{"compound": "MgFe6Ge6", "space_group": "#191", "method": "DFT (PBE)", "net spin moment [μB/atom]": 0.00}